Simulation summary

PBEsol+DMFT run on orthorhombic Ir-Co-Ni compound IrCo₃Ni (Imm2, no. 44), ε_biax = -1% in the (010) plane finished: maximum PM-phase persistent d-shell moment = 0.809 Bohr magnetons, largest equal-time local magnetic moment of any d shell = 1.620 Bohr magnetons, quasiparticle mass enhancement = 1.925
PBEsol+DMFT run on hexagonal Ni-Au compound Ni₇Au₂ (P6̄2m, no. 189) finished: maximum PM-phase persistent d-shell moment = 0.400 Bohr magnetons, largest equal-time local magnetic moment of any d shell = 1.040 Bohr magnetons, quasiparticle mass enhancement = 2.592
PBEsol+DMFT run on tetragonal palladium silver antimonide (Pd₂AgSb) (P4/mmm, no. 123) finished: maximum PM-phase persistent d-shell moment = 0.009 Bohr magnetons, largest equal-time local magnetic moment of any d shell = 0.636 Bohr magnetons, quasiparticle mass enhancement = 1.016
PBEsol+DMFT run on tetragonal barium ruthenium oxide (BaRuO₄) (I4₁/amd, no. 141), in the CaRuO₄ lattice finished: maximum PM-phase persistent d-shell moment = 1.215 Bohr magnetons, largest equal-time local magnetic moment of any d shell = 1.917 Bohr magnetons
PBEsol+DMFT run on C8H5NiS5 (P21), at 1.5 GPa finished: maximum PM-phase persistent d-shell moment = 0.123 Bohr magnetons, largest equal-time local magnetic moment of any d shell = 0.949 Bohr magnetons, quasiparticle mass enhancement = 1.071
PBEsol+DMFT run on rhombohedral iron platinum (R3̄m, no. 166) finished: maximum PM-phase persistent d-shell moment = 2.547 Bohr magnetons, largest equal-time local magnetic moment of any d shell = 2.781 Bohr magnetons
PBEsol+DMFT run on δ-Ni₂Al₃ (P3̄m1, no. 164) finished: maximum PM-phase persistent d-shell moment = 0.034 Bohr magnetons, largest equal-time local magnetic moment of any d shell = 0.939 Bohr magnetons, quasiparticle mass enhancement = 1.099
PBEsol+DMFT run on La2MnAlO6 (R-3) finished: maximum PM-phase persistent d-shell moment = 3.847 Bohr magnetons, largest equal-time local magnetic moment of any d shell = 3.926 Bohr magnetons
PBEsol+DMFT run on monoclinic niobium manganese sulfide (NbMn₂S₆) (C2/m, no. 12) finished: maximum PM-phase persistent d-shell moment = 3.152 Bohr magnetons, largest equal-time local magnetic moment of any d shell = 3.404 Bohr magnetons
PBEsol+DMFT run on tetragonal silver copper chloride (AgCu₂Cl₄) (P4̄2m, no. 111), under 1 GPa pressure finished: maximum PM-phase persistent d-shell moment = 0.006 Bohr magnetons, largest equal-time local magnetic moment of any d shell = 0.157 Bohr magnetons, quasiparticle mass enhancement = 1.000
PBEsol+DMFT run on tetragonal Mn-Co-Pt compound MnCo₂Pt₉ (P4/mmm, no. 123) finished: maximum PM-phase persistent d-shell moment = 4.034 Bohr magnetons, largest equal-time local magnetic moment of any d shell = 4.134 Bohr magnetons
PBEsol+DMFT run on tetragonal Mn-Pd-Ga compound MnPdGa₂ (P4/mmm, no. 123) (remark: not the ground state) finished: maximum PM-phase persistent d-shell moment = 2.345 Bohr magnetons, largest equal-time local magnetic moment of any d shell = 2.834 Bohr magnetons